DFT results

tetragonal HfPt5Al (P4/mmm), Hf_{Al}[0], periodic cell with 28 atoms by r2SCAN meta-GGA -> average DOS within approximately ±0.4 eV of the Fermi level 0.266 states/eV per atom
Ta3Se12I (P4/mnc) by HISS -> volume per atom 28.4 Å³ per atom
tetragonal YScSb (P4/nmm), (1 0 0)-oriented surface, 6.4 Å thick film by GGA-PBEsol -> specific surface energy 1.31 J/m2
CuAsSe (Pnma) by GGA-PBEsol -> average DOS within approximately ±0.4 eV of the Fermi level 0.167 states/eV per atom